Calculated properties

Mo3Al in Pm-3n, He migration by the interstitial mechanism
functional: r2SCAN+rVV10 + harmonic transition-state theory on rescaled r2SCAN geometries and vibrations
remark: not checked against measurements; most of the impurity would be trapped at vacancies, so a measured diffusivity would be lower
log10 of the diffusion coefficient in m²/s at 100 °C: -9.6
log10 of the diffusion coefficient in m²/s at 400 °C: -8.3
log10 of the diffusion coefficient in m²/s at 800 °C: -7.7
activation energy for diffusion from the Arrhenius slope at 400 °C: 0.21 eV
log10 of the diffusion pre-exponential factor D0 (m²/s) at 400 °C: -6.7

Al(acac)I2 adsorbed on Al/Cu-terminated θ-CuAl2(101), acac: acetylacetonate
functional: RPBE//rev-vdW-DF2
remark: the same calculation in rev-vdW-DF2 missed its lab check; some starts fell apart, so it may be short-lived
ΔE_ads (negative for stable adsorption): 0.75 eV
formation energy (reference states: Al(s), CH4(g), H2O(g), HI(g), H2(g)): 3.27 eV

the reaction SiH3N(CH3)2* → N(CH3)2* + SiH3* on Si-terminated IrSi(011) (axes b < a < c) precovered with 7.6 Si per nm², 1.57 nm² cell
functional: optB88-vdW//rev-vdW-DF2
remark: the same calculation in rev-vdW-DF2 missed its lab check on clean surfaces' barriers; the clean surface's value is doubtful
transition-state destabilization relative to the clean surface, both energies referenced to the gas (positive = less stable): 0.51 eV

the reaction SiH2I2* → SiH2I* + I* on Ni/Si-terminated NiSi(111) precovered with 5.2 I per nm², 1.16 nm² cell
functional: RPBE//rev-vdW-DF2
remark: the layer rearranges into a higher form than its reference, and a lower one may exist; an adsorbed state may be short-lived; the surface itself rearranges
reverse reaction barrier with respect to separately adsorbed products: 0.90 eV

In2O3 with an amorphous structure, O atom (bonded to 4 In at 2.09 to 2.38 Å), quenched structure 6, no defects
functional: r2SCAN with semicore states
remark: such values missed their lab check; a learned potential made the glass
oxygen-17 quadrupolar coupling C_Q: 2.66 MHz

NaCl (sodium chloride) in #225, pure shear stress on the (001) plane in the [110] direction
functional: HSE06 on r2SCAN geometries
remark: the same calculation in r2SCAN missed its lab check
ideal shear strength τ_max (estimated at the strain where the r2SCAN stress peaks): 2.59 GPa

a-In-Zn-O (cation ratio In:Zn = 1:2), O atom (bonded to 1 In and 3 Zn; 3.84 Å from the defect) at interstitial H (charge -1; as a hydroxyl; nearest metals Zn at 2.4 Å, Zn at 2.4 Å, Zn at 2.4 Å, Zn at 2.4 Å and In at 2.5 Å)
functional: r2SCAN
remark: not checked against measurements; a learned potential made the glass; it may ionize in a larger cell; metals trap two of the electrons, and in HSE06 such forms are almost never as stable as charge +1; without the cell's charged background, about 0.2 eV higher per unit of positive charge; with the core hole its sign may differ
O 1s binding energy shift in the initial-state approximation, relative to the O mean in the pristine film: 0.28 eV
initial-state O 1s core-level binding energy shift relative to the same atom in the defect-free structure: -0.14 eV

Cl/Si0.5Ge0.5(100)-(2×1) at a coverage of one Cl on each dimer atom, etch step Cl2(g) → Cl (held as an anion, near the surface but with no covalent bond to it) + Cl (on the site's neighbour Ge and the site's own Si), with the surface's Ge-Si (the named bond) parted (the first reaction of Cl2 near the Si-Ge dimer bond of (*Ge)2(*GeCl)SiCl), near the site: one Ge that starts bonded to Cl at 2.16, Si at 2.40, Si at 2.41 and Si at 2.46 Å, 1.22 nm² cell
functional: HSE06-D3(BJ)//r2SCAN+rVV10 with a ωB97M-V cluster correction
remark: r2SCAN+rVV10 missed its lab check on barriers; another bond may react more easily; one random arrangement of the alloy
activation energy from the adsorbed state: 0.93 eV
barrier height relative to the separated reactants: 0.76 eV
backward activation energy Ea,b: 0.50 eV
largest energy rise from any state to a later one on the reaction profile (overall barrier): 0.93 eV

β-silicon nitride, Si-site vanadium, charge -1, spin 1, about Cs symmetry, nucleus: N with 2 Si at 1.69 Å and 1 V at 1.94 Å, 1.94 Å from the atom with the most spin
functional: HSE06
isotropic hyperfine parameter A_iso of ¹⁴N: -4.62 MHz
¹⁴N anisotropic hyperfine constant b (A∥ = a + 2b): 0.10 MHz
Voronoi atomic spin population ρ: 0.028 electrons
s-projected spin magnetization within the atom's PAW sphere: -0.003 electrons
p-orbital spin population in the atom's PAW sphere: -0.002 electrons

niobium cluster (n = 3) on a graphene support, before reaction with the surface
functional: r2SCAN+rVV10
remark: this method missed its lab check
total energy difference, heaped or upright configuration minus flat-lying configuration: 1.11 eV

wet-etch step in which aqueous Cl⁻ breaks the In-O bond of the In2O3 cluster model In(OH)2(H2O)-OIn(OH)2(H2O), with 3 extra explicit water molecules and 1 M etchant, route where the new group first attaches to the metal
functional: B3LYP-D4/C-PCM
remark: this method missed its lab check; the metal has fewer neighbors than in many solids, so may react far more easily than its film; the metal may hold too few waters; ωB97M-V's barriers on metals are below measured ones; forms with a further bridge, which can be much lower, were left out
free-energy increase ΔG at 25 °C between the two states identified by ωB97M-V as setting the barrier: 35.7 kJ/mol

wurtzite GaN in P63mc, P on N's site next to interstitial Ga, net spin 1 μB at charge +2 and 0 μB at charge +1
functional: HSE06 + one-dimensional multiphonon theory
remark: one charge is never the lowest (negative U); depends on where the coupling is taken; such values missed their lab check badly, and real capture can be far faster
direct NMP hole capture cross section, 300 K, charge state +1: 1.4e-20 cm²
direct NMP hole capture cross section, 150 K, charge state +1: 4.4e-22 cm²
direct NMP hole capture cross section, 450 K, charge state +1: 1.3e-19 cm²
direct multiphonon rate coefficient for hole capture at T = 300 K into the defect with initial charge q = +1: 1.4e-13 cm³/s
activation energy of the hole capture cross section near 300 K for charge state +1: 0.14 eV

reaction AlH(Cp)* → AlH* + (Cp)* on Al/Cu-terminated η2-CuAl(001) (axes b < c < a)
functional: r2SCAN+rVV10//rev-vdW-DF2
remark: this method puts whole depositions too far uphill
reaction energy with each species adsorbed separately: -0.23 eV

gaseous HfCpCl2, name: dichloro(cyclopentadienyl)hafnium
functional: G0W0@ωB97X-D3(BJ)//ωB97X-D3(BJ)
remark: not checked against measurements
binding energy of occupied level 1 counted down from the HOMO, degenerate levels counted once: 6.8 eV
binding energy of occupied level 2 counted down from the HOMO, degenerate levels counted once: 9.7 eV
binding energy of occupied level 3 counted down from the HOMO, degenerate levels counted once: 10.0 eV
binding energy of occupied level 4 counted down from the HOMO, degenerate levels counted once: 11.6 eV
binding energy of occupied level 5 counted down from the HOMO, degenerate levels counted once: 11.9 eV
binding energy of occupied level 6 counted down from the HOMO, degenerate levels counted once: 12.5 eV

TaN (tantalum nitride) in #189, ε-phase, shear on the (11-20) plane in the [0001] direction, all other stresses relaxed
functional: RPBE
remark: not checked against measurements
engineering shear strain at peak shear stress: 17.5 %

dissociation of adsorbed Ir(CH2CHCH2)3 into adsorbed Ir(CH2CHCH2)2(CH2CCH2) and H on O-precovered Ir(111) (7.4 O atoms per nm²), lateral cell area: 1.61 nm²
functional: harmonic transition-state theory on optB88-vdW//rev-vdW-DF2
remark: the same calculation in rev-vdW-DF2 missed its lab check on clean surfaces' barriers; the barrier may be far too high, as the path may not begin at the reactant's lowest pose; any barrier to entering the layer is left out; may be too fast, as any rise to the separated fragments isn't counted
base-10 logarithm of the reaction probability per incident gas molecule at 300 °C, if not blocked by the layer: 0.0